Simulation summary

Within r2SCAN, GdCd2 [P6/mmm] is found to have an interband ε2 (0.5 eV) of 31, an interband ε2 (0.75 eV) of 29, an interband ε2 (1 eV) of 30, an interband ε2 (1.25 eV) of 23, an interband ε2 (1.5 eV) of 26 and an interband ε2 (2 eV) of 15.
V2FeAl [I4/mmm] was studied in r2SCAN, where its interband ε2 (0.5 eV) equals 60, its interband ε2 (0.75 eV) equals 43, its interband ε2 (1 eV) equals 41, its interband ε2 (1.25 eV) equals 35, its interband ε2 (1.5 eV) equals 29 and its interband ε2 (2 eV) equals 21.
Within r2SCAN, tetragonal ScPt6Ga [P4/mmm, No. 123] is found to have an interband ε2 (0.5 eV) of 14, an interband ε2 (0.75 eV) of 25, an interband ε2 (1 eV) of 33, an interband ε2 (1.25 eV) of 35, an interband ε2 (1.5 eV) of 27 and an interband ε2 (2 eV) of 28.
IrB [P4/nmm] was studied in r2SCAN, where its interband ε2 (3 eV) equals 8.9 and its interband ε2 (5 eV) equals 13.
Within r2SCAN, Ca3Pd8Cu [R3m] is found to have an interband ε2 (3 eV) of 10 and an interband ε2 (5 eV) of 5.0.
Within r2SCAN+rVV10, AuGa2Te4 [P-42m] is found to have an interband ε2 (3 eV) of 7.9 and an interband ε2 (5 eV) of 9.0.
Within r2SCAN, cubic AgAu4Bi [F-43m, No. 216] is found to have an interband ε2 (0.5 eV) of 113, an interband ε2 (0.75 eV) of 96, an interband ε2 (1 eV) of 49, an interband ε2 (1.25 eV) of 21, an interband ε2 (1.5 eV) of 12 and an interband ε2 (2 eV) of 18.
Within r2SCAN, Co4RhIr [Immm] is found to have an interband ε2 (0.5 eV) of 28, an interband ε2 (0.75 eV) of 54, an interband ε2 (1 eV) of 52, an interband ε2 (1.25 eV) of 47, an interband ε2 (1.5 eV) of 43 and an interband ε2 (2 eV) of 37.
Within r2SCAN, tetragonal Y2Pd4CuSb3 [P-4m2, No. 115] is found to have an interband ε2 (0.5 eV) of 65, an interband ε2 (0.75 eV) of 46, an interband ε2 (1 eV) of 27, an interband ε2 (1.25 eV) of 19, an interband ε2 (1.5 eV) of 16 and an interband ε2 (2 eV) of 10.
Within r2SCAN+rVV10, monoclinic Sc3Bi2Te [C2/m, No. 12] is found to have an interband ε2 (3 eV) of 13 and an interband ε2 (5 eV) of 7.7.
cubic Cu6ZnO8 [Fm-3m, No. 225] was studied in r2SCAN, where its interband ε2 (3 eV) equals 6.0 and its interband ε2 (5 eV) equals 2.8.
Within r2SCAN, YPt8P2 [C2/m] is found to have an interband ε2 (0.5 eV) of 77, an interband ε2 (0.75 eV) of 54, an interband ε2 (1 eV) of 39, an interband ε2 (1.25 eV) of 30, an interband ε2 (1.5 eV) of 28 and an interband ε2 (2 eV) of 21.
Within r2SCAN, hexagonal Zr2PbC [P63/mmc, No. 194] is found to have an interband ε2 (0.5 eV) of 35, an interband ε2 (0.75 eV) of 32, an interband ε2 (1 eV) of 23, an interband ε2 (1.25 eV) of 17, an interband ε2 (1.5 eV) of 16 and an interband ε2 (2 eV) of 17.
BaCo2N2 [I4/mcm] was studied in r2SCAN, where its interband ε2 (0.5 eV) equals 3.4, its interband ε2 (0.75 eV) equals 17, its interband ε2 (1 eV) equals 22, its interband ε2 (1.25 eV) equals 23, its interband ε2 (1.5 eV) equals 20 and its interband ε2 (2 eV) equals 15.
hexagonal Ta2Cr3Ge [P63/mmc, No. 194] was studied in r2SCAN, where its interband ε2 (0.5 eV) equals 70, its interband ε2 (0.75 eV) equals 46, its interband ε2 (1 eV) equals 46, its interband ε2 (1.25 eV) equals 47, its interband ε2 (1.5 eV) equals 40 and its interband ε2 (2 eV) equals 33.
Zn5GaAl6 [P2/m] was studied in r2SCAN, where its interband ε2 (3 eV) equals 9.6 and its interband ε2 (5 eV) equals 1.3.
orthorhombic CaMg2Cu [Cmcm, No. 63] was studied in r2SCAN, where its interband ε2 (3 eV) equals 4.1 and its interband ε2 (5 eV) equals 3.1.
LaPd6Pt6 [Immm] was studied in r2SCAN, where its interband ε2 (3 eV) equals 13 and its interband ε2 (5 eV) equals 5.4.
Within r2SCAN, tetragonal Ca2Ir3ZnAl4 [P-4m2, No. 115] is found to have an interband ε2 (3 eV) of 11 and an interband ε2 (5 eV) of 4.5.
GaSn2Ge [I-42d] was studied in r2SCAN, where its interband ε2 (0.5 eV) equals 25, its interband ε2 (0.75 eV) equals 12, its interband ε2 (1 eV) equals 9.4, its interband ε2 (1.25 eV) equals 11, its interband ε2 (1.5 eV) equals 7.4 and its interband ε2 (2 eV) equals 8.0.
hexagonal Nb4InC2P [P-6m2, No. 187] was studied in r2SCAN, where its interband ε2 (3 eV) equals 18 and its interband ε2 (5 eV) equals 11.
Within r2SCAN, cubic Y2MgAl [Fm-3m, No. 225] is found to have an interband ε2 (0.5 eV) of 0.41, an interband ε2 (0.75 eV) of 30, an interband ε2 (1 eV) of 18, an interband ε2 (1.25 eV) of 26, an interband ε2 (1.5 eV) of 30 and an interband ε2 (2 eV) of 26.
cubic Eu2Tc2O7 [Fd-3m, No. 227] was studied in r2SCAN, where its interband ε2 (3 eV) equals 1.5 and its interband ε2 (5 eV) equals 5.0.
Within r2SCAN, La2Pd2Cu15 [R-3m] is found to have an interband ε2 (3 eV) of 12 and an interband ε2 (5 eV) of 5.0.